| Crystal | Case | Functional | Remark | Lower-bound estimate of the decadic logarithm of the uptake-rate ratio of TiN(100) to Si₃N₄ at 150 °C | Upper estimate of the log10 relative uptake rate, TiN (100) versus Si₃N₄, at 150 °C |
|---|---|---|---|---|---|
| TiN(100) (bare) vs. a-Si₃N₄ (NH₂: 4.3 nm⁻², NH: 4.3 nm⁻²) | initial uptake of (1-ethyl-1,4-cyclohexadiene)(ethylbenzene)ruthenium after the inhibitor aniline (100 Pa; a full layer wherever it stays), partial pressure of the precursor: 10 Pa | transition-state theory on r2SCAN+rVV10 (no better than guessing on published processes) | this method missed its lab check on sticking probabilities; first steps on ideal surfaces, not a film's selectivity; one patch of a glass that a learned potential made; the limits are for a further step that takes 1 s or no time; the slab has a lower form; this approach missed its lab check on selectivity; uptake on Si3N4 is rough; uptake on TiN(100) is rough | -54.4 | -52.2 |